Simulation summary

Mg3Zr2 (space group I4/mmm) by DFT-r2SCAN => magnetization M 0.00 Bohr magnetons per atom